Sb₂PoTe₂ (P3̄m1, trigonal) / r²SCAN with spin-orbit coupling / inversion energy by r2SCAN (negative if inverted): -0.30 eV
Cu₃Ta₇O₁₉ (P6₃/m, hexagonal) / r2SCAN / formation energy: -2.68 eV/atom
NaCrFeAs₂ (I4̄m2, tetragonal) / r2SCAN / formation energy: -0.32 eV/atom
Si2BAs (I-42d) / r2SCAN / density: 3.63 g/cm³
PdAg₂H₂ (P3̄m1, trigonal) / isotropic Eliashberg theory in PBEsol / superconducting temperature by isotropic Eliashberg theory: 1.3 K
CdZrN₂ (R3̄m, rhombohedral) / r2SCAN / formation energy: -0.91 eV/atom
YSn₃Sb₄ (Pm3̄m, cubic) / PBE / magnetic moment: 0.00 μB/atom
gamma-SnF2 (P41212) / r²SCAN+rVV10 with independent particles and HSE06's gap / electronic permittivity by independent particles: 3.41 / Abbe number: 20.7 / spread of the onset of absorption between polarisations: 0.00 eV / absorption coefficient at 589 nm: 0.00 per μm
NaAg₂BiF₆ (Fm3̄m, cubic) / r²SCAN+rVV10 / density: 5.81 g/cm³ / cohesive energy: 3.43 eV/atom
NaBrO3 (P213) / r2SCAN / magnetic moment: 0.00 μB/atom
Ba₃BiO (Pm3̄m, cubic) / PBEsol / resistivity at 300 K: 38.1 μΩ cm
LuNiCu4 (F-43m) / r2SCAN / magnetic moment: 0.00 μB/atom